Computed values

According to WC, ZrPd2 [I4/mmm, No. 139] has a computed bandgap energy of 0.00 eV.